{"compound": "C6H5N3", "space_group": "No. 11", "method": "r2SCAN+rVV10", "electron density of states mass [m_e]": 8.9, "effective density of conduction states at 300 K [per cm³]": 6.7e+20, "distance to the next conduction band [eV]": 0.00, "hole mass [m_e]": 7.7, "hole density of states mass [m_e]": 9.7, "effective density of valence states at 300 K [per cm³]": 7.5e+20}
{"compound": "Ni(VO)2(PO4)2", "space_group": "No. 14", "method": "r2SCAN+U", "electron density of states mass [m_e]": 12, "effective density of conduction states at 300 K [per cm³]": 1.1e+21, "distance to the next conduction band of its spin [eV]": 0.00, "hole density of states mass [m_e]": 21, "effective density of valence states at 300 K [per cm³]": 2.4e+21, "distance to the next valence band of its spin [eV]": 0.00}
{"compound": "K3TmNb2O8", "space_group": "No. 164", "method": "r2SCAN meta-GGA", "electron density of states mass [m_e]": 1.9, "effective density of conduction states at 300 K [per cm³]": 6.5e+19, "distance to the next conduction band [eV]": 0.00, "hole mass [m_e]": 3.9, "hole density of states mass [m_e]": 9.0, "effective density of valence states at 300 K [per cm³]": 6.7e+20}
{"compound": "Rb3La2PuO6", "space_group": "No. 12", "method": "r2SCAN meta-GGA", "electron density of states mass [m_e]": 1.2, "effective density of conduction states at 300 K [per cm³]": 3.4e+19, "distance to the next conduction band of its spin [eV]": 0.02, "hole density of states mass [m_e]": 21, "effective density of valence states at 300 K [per cm³]": 2.3e+21, "distance to the next valence band of its spin [eV]": 0.11}